Calculated properties

| Formula | Symmetry | Method | Result |
|---|---|---|---|
| HoRhSi | Pnma | r2SCAN | unscreened plasma energy of free electrons 3.03 eV; least unscreened plasma energy over polarisations 2.57 eV; lowest plasmon 16.85 eV; sunlight absorbed by an opaque piece 50 %; daylight through a 10 nm film 28 %; width of hyperbolic range 0.00 eV |
| Ta2NbSe6 | C2/m | r2SCAN+rVV10 | unscreened plasma energy of free electrons 2.62 eV; least unscreened plasma energy over polarisations 1.12 eV; lowest plasmon 20.53 eV; sunlight absorbed by an opaque piece 59 %; daylight through a 10 nm film 50 %; width of hyperbolic range 0.10 eV |
| Sr2CaPt2 | Immm | r2SCAN | unscreened plasma energy of free electrons 3.30 eV; least unscreened plasma energy over polarisations 2.74 eV; lowest plasmon 6.73 eV; plasmonic quality −ε1/ε2 at 633 nm 0.30; sunlight absorbed by an opaque piece 50 %; daylight through a 10 nm film 47 % |
| YAu8Zn2 | C2/m | r2SCAN | unscreened plasma energy of free electrons 4.76 eV; least unscreened plasma energy over polarisations 4.43 eV; plasmonic quality −ε1/ε2 at 633 nm 0.73; sunlight absorbed by an opaque piece 30 %; daylight through a 10 nm film 22 %; width of hyperbolic range 0.00 eV |